DFT results

baddeleyite-type hafnium dioxide, N_{i}–H_{i} pair, net spin 0 μB at charge +2 and 1 μB at charge +1, in a metastable form at charge +1 by DFT-r2SCAN (remark: a lower electronic state was found; one charge is never the lowest (negative U); one vibration describes it poorly; such values missed their lab check) → Huang-Rhys parameter for charge state +2, from the relaxed geometry of charge state +1 27, effective mode energy in charge state +2, one-dimensional +2/+1 configuration coordinate 71 meV, effective mode energy in charge state +1, one-dimensional +2/+1 configuration coordinate 65 meV
α-quartz silicon dioxide, V_{Si} center, net spin 0 μB at charge 0 and 1 μB at charge -1, in a metastable form at charge -1 by DD-r²SCAN (remark: a lower electronic state was found; one charge is never the lowest (negative U); one vibration describes it poorly; from an extrapolated curve; such values missed their lab check) → Huang-Rhys parameter for charge state -1, from the relaxed geometry of charge state 0 240